{"compound": "Ta(CH3CH(CH2)CH3)I4* dissociation to TaI4* and CH3CH(CH2)CH3* on Al-terminated Al3Ta(110)", "method": "rev-vdW-DF2", "Ta–C distance in the transition state, breaking bond [angstrom]": 3.27, "TS imaginary mode frequency with a frozen slab (absolute value) [cm^-1]": 46, "transition-state net Bader charge of the adsorbate [e]": -2.19, "zero-point energy correction to the forward activation energy [eV]": -0.01}